Simulation summary

Within optB88-vdW//r2SCAN+rVV10, the reaction CH3O3S* + H2O → MeSO3H + OH* at a full inhibitor layer of methanesulfonic acid (bound by MeSO3H → CH3SO3* + ½ H2; 5.7 per nm²) on Ru(0001) (clean surface) (1.57 nm² of surface per supercell) (remark: r2SCAN+rVV10 missed its lab check on layers' densities and losses; the reference surface relaxed to a lower form; the top comes before the co-reactant splits) is found to have an activation barrier (from the adsorbed state) of 2.51 eV and a transition-state energy (relative to the separated reactants) of 2.00 eV.
The reaction O-[C4H12NSi]* + Hf(NMe2)4 → O-Hf(NMe2)3* + [C4H12NSi]NMe2 (Hf(NMe2)4 = tetrakis(dimethylamido)hafnium) at a full inhibitor layer of bis(dimethylamino)dimethylsilane (bound by SiMe2(NMe2)2 + H* → SiC4H12N* + C2H7N; 1.7 per nm²) on OH-terminated amorphous HfO₂ (6.7 OH nm⁻²) (supercell area 1.19 nm², p_gas = 10 Pa) was studied in transition-state theory on r2SCAN+rVV10 (remark: not checked against measurements; a higher saddle may lie on the way; an unconfirmed saddle; one patch of a glass that a learned potential made; other bonds change too; with estimated vibrations), where its log10 of the net rate per site in s⁻¹, ignoring competing reactions (150 °C) equals -17.6, its log10 of the net rate per site in s⁻¹, ignoring competing reactions (250 °C) equals -15.6 and its log10 of the net rate per site in s⁻¹, ignoring competing reactions (350 °C) equals -14.2.
The reaction Mo(CO)6 → Mo(CO)5* + CO on α-cristobalite SiO2(101) with 4.9 Si-H per nm² (1.63 nm² cell, gas at 10 Pa) was studied in transition-state theory on HSE06-D3(BJ)//r2SCAN+rVV10 (remark: r2SCAN+rVV10 missed its lab check on sticking probabilities; a lower path may exist; the saddle may be that of another motion), where its log10 of the net rate per site in s⁻¹, ignoring competing reactions (150 °C) equals -12.3, its log10 of the net rate per site in s⁻¹, ignoring competing reactions (250 °C) equals -9.8, its log10 of the net rate per site in s⁻¹, ignoring competing reactions (350 °C) equals -8.1 and its log10 of the net rate per site in s⁻¹, ignoring competing reactions (450 °C) equals -6.8.
Within transition-state theory on optB88-vdW//r2SCAN+rVV10, the reaction Ru(acac)2(CO)2 → C12H13O6Ru* + H* (by C-H scission; Ru(acac)2(CO)2 = bis(acetylacetonato)dicarbonylruthenium) on Cu(111) (clean surface) (supercell area 1.48 nm², p_gas = 10 Pa) (remark: r2SCAN+rVV10 missed its lab check on sticking probabilities; assumes that the H is carried off; the adsorbed molecule has a nearly broken bond; with estimated vibrations) is found to have a log10 of the net rate per site in s⁻¹, ignoring competing reactions (150 °C) of -7.0, a log10 of the net rate per site in s⁻¹, ignoring competing reactions (250 °C) of -4.7, a log10 of the net rate per site in s⁻¹, ignoring competing reactions (350 °C) of -4.2 and a log10 of the net rate per site in s⁻¹, ignoring competing reactions (450 °C) of -3.9.
Within r2SCAN+rVV10, the reaction Ru(EtCp)(NC4H4) → Ru(EtCp)* + NC4H4* (Ru(EtCp)(NC4H4) = (ethylcyclopentadienyl)(pyrrolyl)ruthenium) at a full inhibitor layer of acetic acid (bound by AcOH → C2H3O2* + ½ H2; 5.6 per nm²) on bare TiN(100) (1.78 nm² cell) (remark: not checked against measurements; a surface atom is drawn up, over an unknown barrier; from a constrained structure, not a true saddle; its electronic state is in doubt; the inhibitors move aside, over an unknown barrier) is found to have a transition-state energy (relative to the separated reactants) of 5.34 eV, an activation barrier (from the adsorbed state) of 5.94 eV and a shift of the transition-state energy by the inhibitor (inhibited less uninhibited surface, each at its best site) of 5.88 eV.
The reaction [C4H7O]* + MoF6 → F* + [C4H7O]MoF5* at a full inhibitor layer of butanal (bound by butanal → C4H7O* + ½ H2; 4.0 per nm²) on bare W(110) (1.48 nm² cell) was studied in rev-vdW-DF2//r2SCAN+rVV10 (remark: not checked against measurements), where its reaction energy (from the separated reactants to the adsorbed products) equals -1.04 eV.
Within transition-state theory on r2SCAN+rVV10, the reaction O-H* + Ru(tmm)(CO)3 → O-Ru(CO)3(tmm·H)* (Ru(tmm)(CO)3 = tricarbonyl(trimethylenemethane)ruthenium) at a full inhibitor layer of (dimethylamino)trimethylsilane (bound by SiMe3(NMe2) + H* → SiC3H9* + C2H7N; 3.4 per nm²), less one molecule per cell, on Si(100)-2×1 fully covered by H–Si–Si–OH dimers with the same orientation along the row (supercell area 1.18 nm², p_gas = 10 Pa) (remark: not checked against measurements; with estimated vibrations) is found to have a log10 of the prefactor of the reaction from the adsorbed state in s⁻¹ (250 °C) of 12.4 and a log10 of the rate constant of the reaction from the adsorbed state in s⁻¹ (250 °C) of -2.8.
Within transition-state theory on r2SCAN+rVV10, the reaction [C4H9S]* + Ta(NtBu)(NMe2)3 → NMe2* + [C4H9S]Ta(NtBu)(NMe2)2 (Ta(NtBu)(NMe2)3 = (tert-butylimido)tris(dimethylamido)tantalum) at a full inhibitor layer of butanethiol (bound by BuSH → C4H9S* + ½ H2; 5.9 per nm²) on Mo(110) (clean surface) (supercell area 1.54 nm², p_gas = 10 Pa) (remark: not checked against measurements; a surface atom is drawn up, over an unknown barrier; an inhibitor lifts off the surface, over an unknown barrier; from a constrained structure, not a true saddle; with estimated vibrations) is found to have a log10 of the prefactor of the reaction from the adsorbed state in s⁻¹ (250 °C) of 9.7 and a log10 of the rate constant of the reaction from the adsorbed state in s⁻¹ (250 °C) of -73.1.